gaseous RhS, name: rhodium monosulfide / binary-encounter-Bethe (BEB) theory on Hartree-Fock orbitals with an ωB97M-V threshold (remark: not checked against measurements) / total electron-impact ionization cross section at 10 eV: 0.467 Å² / total electron-impact ionization cross section at 12 eV: 1.55 Å² / total electron-impact ionization cross section at 15 eV: 3.23 Å² / total electron-impact ionization cross section at 20 eV: 5.53 Å² / total electron-impact ionization cross section at 30 eV: 8.22 Å² / total electron-impact ionization cross section at 50 eV: 10.1 Å²
gaseous GeMe(OH), name: hydroxo(methyl)germanium / binary-encounter-Bethe (BEB) theory on G0W0 levels//ωB97X-D3(BJ) (remark: not checked against measurements) / total electron-impact ionization cross section at 10 eV: 0.238 Å² / total electron-impact ionization cross section at 12 eV: 0.655 Å² / total electron-impact ionization cross section at 15 eV: 1.68 Å² / total electron-impact ionization cross section at 20 eV: 3.75 Å² / total electron-impact ionization cross section at 30 eV: 6.53 Å² / total electron-impact ionization cross section at 50 eV: 8.65 Å²
gaseous Se(OH)(OtBu), name: (tert-butoxo)(hydroxo)selenium / binary-encounter-Bethe (BEB) theory on G0W0 levels//ωB97X-D3(BJ) (remark: not checked against measurements) / total electron-impact ionization cross section at 10 eV: 0.280 Å² / total electron-impact ionization cross section at 12 eV: 0.862 Å² / total electron-impact ionization cross section at 15 eV: 2.65 Å² / total electron-impact ionization cross section at 20 eV: 6.86 Å² / total electron-impact ionization cross section at 30 eV: 13.0 Å² / total electron-impact ionization cross section at 50 eV: 18.2 Å²
gaseous SiBr(NMe2), name: bromo(dimethylamido)silicon / binary-encounter-Bethe (BEB) theory on G0W0 levels//ωB97X-D3(BJ) (remark: not checked against measurements) / total electron-impact ionization cross section at 10 eV: 0.252 Å² / total electron-impact ionization cross section at 12 eV: 1.34 Å² / total electron-impact ionization cross section at 15 eV: 3.45 Å² / total electron-impact ionization cross section at 20 eV: 7.24 Å² / total electron-impact ionization cross section at 30 eV: 12.3 Å² / total electron-impact ionization cross section at 50 eV: 15.8 Å²
gaseous OsOF2, name: difluorooxoosmium / binary-encounter-Bethe (BEB) theory on G0W0 levels//ωB97X-D3(BJ) (remark: not checked against measurements) / total electron-impact ionization cross section at 10 eV: 0.00367 Å² / total electron-impact ionization cross section at 12 eV: 0.354 Å² / total electron-impact ionization cross section at 15 eV: 0.889 Å² / total electron-impact ionization cross section at 20 eV: 2.47 Å² / total electron-impact ionization cross section at 30 eV: 5.16 Å² / total electron-impact ionization cross section at 50 eV: 7.73 Å²
gaseous MoCl4(PMe3)2, name: tetrachlorobis(trimethylphosphine)molybdenum / binary-encounter-Bethe (BEB) theory on G0W0 levels//ωB97X-D3(BJ) (remark: not checked against measurements) / total electron-impact ionization cross section at 10 eV: 0.638 Å² / total electron-impact ionization cross section at 12 eV: 2.97 Å² / total electron-impact ionization cross section at 15 eV: 9.30 Å² / total electron-impact ionization cross section at 20 eV: 21.0 Å² / total electron-impact ionization cross section at 30 eV: 36.3 Å² / total electron-impact ionization cross section at 50 eV: 47.3 Å²
gaseous TeHMe, name: hydrido(methyl)tellurium / binary-encounter-Bethe (BEB) theory on G0W0 levels//ωB97X-D3(BJ) (remark: not checked against measurements) / total electron-impact ionization cross section at 10 eV: 0.645 Å² / total electron-impact ionization cross section at 12 eV: 1.44 Å² / total electron-impact ionization cross section at 15 eV: 2.86 Å² / total electron-impact ionization cross section at 20 eV: 5.14 Å² / total electron-impact ionization cross section at 30 eV: 7.88 Å² / total electron-impact ionization cross section at 50 eV: 9.43 Å²
gaseous CHClBr, name: bromochloromethyl radical / binary-encounter-Bethe (BEB) theory on G0W0 levels//ωB97X-D3(BJ) (remark: not checked against measurements) / total electron-impact ionization cross section at 10 eV: 0.127 Å² / total electron-impact ionization cross section at 12 eV: 0.449 Å² / total electron-impact ionization cross section at 15 eV: 1.77 Å² / total electron-impact ionization cross section at 20 eV: 4.16 Å² / total electron-impact ionization cross section at 30 eV: 7.31 Å² / total electron-impact ionization cross section at 50 eV: 9.68 Å²
gaseous Zr(OMe)4(NCMe), name: (acetonitrile)tetramethoxozirconium / binary-encounter-Bethe (BEB) theory on G0W0 levels//ωB97X-D3(BJ) (remark: not checked against measurements) / total electron-impact ionization cross section at 10 eV: 0.288 Å² / total electron-impact ionization cross section at 12 eV: 1.83 Å² / total electron-impact ionization cross section at 15 eV: 4.57 Å² / total electron-impact ionization cross section at 20 eV: 11.3 Å² / total electron-impact ionization cross section at 30 eV: 21.2 Å² / total electron-impact ionization cross section at 50 eV: 29.8 Å²
gaseous GaBr3(NCMe), name: (acetonitrile)tribromogallium / binary-encounter-Bethe (BEB) theory on G0W0 levels//ωB97X-D3(BJ) (remark: not checked against measurements) / total electron-impact ionization cross section at 10 eV: 0.0111 Å² / total electron-impact ionization cross section at 12 eV: 1.73 Å² / total electron-impact ionization cross section at 15 eV: 5.22 Å² / total electron-impact ionization cross section at 20 eV: 10.4 Å² / total electron-impact ionization cross section at 30 eV: 17.0 Å² / total electron-impact ionization cross section at 50 eV: 21.7 Å²
gaseous AgS, name: silver monosulfide / binary-encounter-Bethe (BEB) theory on G0W0 levels//ωB97X-D3(BJ) (remark: not checked against measurements) / total electron-impact ionization cross section at 10 eV: 0.456 Å² / total electron-impact ionization cross section at 12 eV: 1.42 Å² / total electron-impact ionization cross section at 15 eV: 2.96 Å² / total electron-impact ionization cross section at 20 eV: 5.23 Å² / total electron-impact ionization cross section at 30 eV: 8.05 Å² / total electron-impact ionization cross section at 50 eV: 9.94 Å²
gaseous ReOF2, name: difluorooxorhenium / binary-encounter-Bethe (BEB) theory on G0W0 levels//ωB97X-D3(BJ) (remark: not checked against measurements) / total electron-impact ionization cross section at 10 eV: 0.0649 Å² / total electron-impact ionization cross section at 12 eV: 0.413 Å² / total electron-impact ionization cross section at 15 eV: 0.926 Å² / total electron-impact ionization cross section at 20 eV: 2.46 Å² / total electron-impact ionization cross section at 30 eV: 5.04 Å² / total electron-impact ionization cross section at 50 eV: 7.49 Å²
gaseous GaMe3(PMe3), name: trimethyl(trimethylphosphine)gallium / binary-encounter-Bethe (BEB) theory on G0W0 levels//ωB97X-D3(BJ) (remark: not checked against measurements) / total electron-impact ionization cross section at 10 eV: 0.524 Å² / total electron-impact ionization cross section at 12 eV: 1.53 Å² / total electron-impact ionization cross section at 15 eV: 4.37 Å² / total electron-impact ionization cross section at 20 eV: 10.6 Å² / total electron-impact ionization cross section at 30 eV: 19.4 Å² / total electron-impact ionization cross section at 50 eV: 25.9 Å²
gaseous Ga(O2CH)2, name: bis(formato)gallium / binary-encounter-Bethe (BEB) theory on G0W0 levels//ωB97X-D3(BJ) (remark: not checked against measurements) / total electron-impact ionization cross section at 10 eV: 0.101 Å² / total electron-impact ionization cross section at 12 eV: 0.276 Å² / total electron-impact ionization cross section at 15 eV: 1.27 Å² / total electron-impact ionization cross section at 20 eV: 3.52 Å² / total electron-impact ionization cross section at 30 eV: 7.38 Å² / total electron-impact ionization cross section at 50 eV: 11.3 Å²
gaseous ZrCl3(acac), name: (acetylacetonato)trichlorozirconium / binary-encounter-Bethe (BEB) theory on G0W0 levels//ωB97X-D3(BJ) (remark: not checked against measurements) / total electron-impact ionization cross section at 10 eV: 0.00361 Å² / total electron-impact ionization cross section at 12 eV: 0.718 Å² / total electron-impact ionization cross section at 15 eV: 4.17 Å² / total electron-impact ionization cross section at 20 eV: 10.8 Å² / total electron-impact ionization cross section at 30 eV: 20.2 Å² / total electron-impact ionization cross section at 50 eV: 27.9 Å²
gaseous Zr(vinyl)4, name: tetravinylzirconium / binary-encounter-Bethe (BEB) theory on G0W0 levels//ωB97X-D3(BJ) (remark: not checked against measurements) / total electron-impact ionization cross section at 10 eV: 0.298 Å² / total electron-impact ionization cross section at 12 eV: 2.44 Å² / total electron-impact ionization cross section at 15 eV: 5.91 Å² / total electron-impact ionization cross section at 20 eV: 12.0 Å² / total electron-impact ionization cross section at 30 eV: 20.2 Å² / total electron-impact ionization cross section at 50 eV: 26.3 Å²